First-principles data

Formula  Functional  Remark  W$_{sep}$ [J m⁻²]  Interfacial work of adhesion (bounded above by 2γ of the metal) [J m⁻²]  Contact angle [°]  lab value
Cu (001)/MgO (001) (rock salt type)  r²SCAN+rVV10  this method failed a lab check: a work of adhesion's change between two substrates  0.760  0.763  128  Cu on MgO: work of adhesion 0.63 J/m² (liquid metal containing dissolved oxygen)